First-principles data

Crystal, Case, expt., Method, Electron affinity (EA) [eV]
zinc-blende gallium(III) arsenide(110) slab, thickness t = 10.1 Å, "electron affinity 4.07 eV (single crystal, (110) face, photoelectric threshold minus gap)", HSE06 hybrid DFT, 3.96